Calculated properties

| formula | system | method | remark | result |
|---|---|---|---|---|
| single gas-phase pair of neutral Kr and Sb atoms | lowest-energy electronic solution found, classical scattering integral over the repulsive part of the pair potential, energy as ECM | scalar-relativistic ωB97M-V | not checked against measurements | diffusion cross section at 100 eV 5.38 Å²; diffusion cross section at 300 eV 3.28 Å²; diffusion cross section at 1000 eV 1.81 Å²; diffusion cross section at 3000 eV 0.943 Å² |
| single gas-phase pair of neutral N and Kr atoms | lowest-energy electronic solution found, classical scattering integral over the repulsive part of the pair potential, energy as ECM | scalar-relativistic CCSD(T) | not checked against measurements | diffusion cross section at 100 eV 2.60 Å²; diffusion cross section at 300 eV 1.51 Å² |